First-principles data

bare monoclinic HfO2(-111), surface O atom (bonded to 2 Hf, and to Si of the adsorbate; 0.1 Å above the adsorbate-free surface's top heavy atom) beside reacted SiMe3(NHSiMe3) (split into C3H9Si (on O) and C3H10NSi (on Hf)), coverage 0.76 per nm² by r2SCAN+rVV10 (remark: other products may be lower) -> minimum O–Hf bond length 2.15 angstrom, largest bonded O–Hf distance 2.19 angstrom, interatomic distance of the O-Si bond (substrate to adsorbate) 1.66 angstrom